r2SCAN+rVV10 run on GaMe3 adsorbed on β-Si3N4(0001) with 6.0 OH and 6.0 NH per nm², coverage 0.67 per nm², intact (remark: the surface is metastable, as it has a lower form) finished: shortest Ga-O bond length between adsorbate and surface = 2.20 Å, largest adsorption-induced change in Ga-C bond length = 0.025 Å
r2SCAN+rVV10 run on GaMe3 adsorbed on TiN(111), with a full layer of O in the places of the next N, coverage 1.08 per nm², intact (remark: an idealized termination; at best metastable, as a reacted form is lower in r2SCAN+rVV10) finished: shortest Ga-O bond length between adsorbate and surface = 2.57 Å
r2SCAN+rVV10 run on GaMe3 adsorbed on Si0.5Ge0.5(100), with OH on each dimer's Si and H on its Ge, on alternate sides of the row, undissociated, 0.82 molecules/nm² (remark: one random arrangement of the alloy) finished: shortest Ga-O bond length between adsorbate and surface = 2.17 Å, largest adsorption-induced change in Ga-C bond length = 0.029 Å
r2SCAN+rVV10 run on GaMe3 adsorbed on α-cristobalite SiO2(101) with 2.4 OSiMe3 and 2.4 OH per nm², coverage 0.61 per nm², intact (remark: distant slab atoms move, so it may depend on the cell's size; one of several forms of this termination) finished: shortest Ga-O bond length between adsorbate and surface = 2.24 Å, largest adsorption-induced change in Ga-C bond length = 0.022 Å
r2SCAN+rVV10 run on GaMe3 adsorbed on bare bixbyite In2O3(111), coverage 0.56 per nm², intact (remark: at best metastable, as a reacted form is lower in r2SCAN+rVV10) finished: shortest Ga-O bond length between adsorbate and surface = 2.02 Å, largest adsorption-induced change in Ga-C bond length = 0.082 Å
r2SCAN+rVV10 run on GaEt3 adsorbed on hydroxylated wurtzite ZnO(0001), with 5.6 bridging OH per nm², undissociated, 0.92 molecules/nm² (remark: the slab has an unscreened polarization field; at best metastable, as a reacted form is lower in r2SCAN+rVV10; a bond of the surface opens) finished: shortest Ga-O bond length between adsorbate and surface = 1.95 Å, largest adsorption-induced change in Ga-C bond length = 0.048 Å, largest adsorption-induced change in C-H bond length = 0.014 Å
r2SCAN+rVV10 run on Ga(NEt2)3 adsorbed on hydroxylated α-Al2O3(0001), with 15.3 bridging OH per nm², undissociated, 0.73 molecules/nm² (remark: a bond of the surface opens) finished: shortest Ga-O bond length between adsorbate and surface = 2.04 Å, minimum H-bond length, surface O-H···N (H···acceptor distance) = 1.80 Å, largest adsorption-induced change in Ga-N bond length = 0.111 Å, largest adsorption-induced change in C-N bond length = 0.031 Å, largest adsorption-induced change in C-H bond length = -0.010 Å